Computed values

crystal & system & method & remark & result \\
\hline
gas-phase reaction ZnMe(OH) → ZnMe + OH & - & ωB97M-V//PBE0-D3(BJ) & not checked against measurements & bond dissociation enthalpy at 298 K 426.2 kJ mol⁻¹; ΔrG (298 K, 1 bar) 388 kJ mol⁻¹; ΔrG (500 K, 1 bar) 360 kJ mol⁻¹; ΔrG (700 K, 1 bar) 333 kJ mol⁻¹ \\
gas-phase reaction BH2(iBu) → BH2 + iBu & - & CCSD(T)//PBE0-D3(BJ) & not checked against measurements & bond dissociation enthalpy at 298 K 426.9 kJ mol⁻¹ \\
gas-phase reaction SbEt → Sb + Et & - & ωB97M(2)//PBE0-D3(BJ) & - & bond dissociation enthalpy at 298 K 193.7 kJ mol⁻¹ \\
gas-phase reaction IrCp(CO)(PMe3) → IrCp(CO) + PMe3 & - & ωB97M(2)//PBE0-D3(BJ) & not checked against measurements; a ground state's spin is unsure & bond dissociation enthalpy at 298 K 323.1 kJ mol⁻¹ \\
gas-phase reaction AsMe2(SiH3) → AsMe2 + SiH3 & - & CCSD(T)//PBE0-D3(BJ) & - & bond dissociation enthalpy at 298 K 263.3 kJ mol⁻¹ \\
gas-phase reaction Ru(allyl)2 → Ru(allyl) + allyl & - & ωB97M-V//PBE0-D3(BJ) in PySCF & not checked against measurements; unsure, as CCSD(T) disagrees; a ground state's spin is unsure & bond dissociation enthalpy at 298 K 309.8 kJ mol⁻¹ \\
gas-phase reaction Ru(iPr-amd)3 → Ru(iPr-amd)2 + iPr-amd & iPr-amd: N,N'-diisopropylacetamidinato & ωB97M-V//PBE0-D3(BJ) & not checked against measurements & bond dissociation enthalpy at 298 K 306.0 kJ mol⁻¹; ΔrG (298 K, 1 bar) 230 kJ mol⁻¹; ΔrG (500 K, 1 bar) 178 kJ mol⁻¹; ΔrG (700 K, 1 bar) 126 kJ mol⁻¹ \\
gas-phase reaction TaI3 → TaI2 + I & - & PBE0-D3(BJ) & a ground state's spin is unsure & bond dissociation enthalpy at 298 K 317.9 kJ mol⁻¹; reaction entropy ΔSr (298 K, 1 bar) 109 J/(mol K) \\